DFT results

When the zirconium carbide ZrC (Fm-3m) (in the TaC lattice) is calculated with DFT-PBEsol, the Poisson's ratio (Hill average) is 0.264, the longitudinal speed of sound in a polycrystal is 9.609 km/s, the transverse speed of sound in a polycrystal is 5.444 km/s and the elastic Debye temperature is 811.2 K. When unstrained ZrC (NaCl type, Fm-3m) is measured, the Debye temperature is 649 K (calorimetric). When unstrained ZrC (cubic, Fm-3m) is measured, the Poisson's ratio is 0.19. We ran DFT-PBEsol on ScNbMo2Fe2 (Imm2) and found that its density of states within about 0.2 eV of the Fermi level is 1.079 states/eV per atom.